Computed values

PBEsol gives Ag2IBr [Amm2] a formation energy of -0.3 eV/atom.

MACE-MPA-0+D3(BJ) (machine-learned potential) predicts that AlScO3 [P3m1] has a formation energy of -3.3 eV/atom.